Calculated properties

La₂Pd₆In (#164) / LDA+U (remark: doubtful) / electronic density of states near the Fermi level (within about 0.2 eV): 0.328 states/eV per atom